HSE06 run on C14H16N4O3 (No. 2) finished: calculated band gap = 3.3 eV
HSE06 run on YRhO3 (No. 15) finished: calculated band gap = 2.6 eV
HSE06 run on KSr2MnBr8 (No. 10) finished: calculated band gap = 1.2 eV
HSE06 run on orthorhombic AgTaO3 (No. 63) finished: calculated band gap = 3.3 eV
HSE06 run on MgNiRh2 (No. 119) finished: calculated band gap = 0.0 eV
r²SCAN run on LaRh6Ge3Si (No. 187) finished: calculated band gap = 0.0 eV
r²SCAN run on Sc6RuAl (No. 139) finished: calculated band gap = 0.0 eV
r2SCAN+U run on ScHfV2O6 (No. 1) finished: calculated band gap = 0.7 eV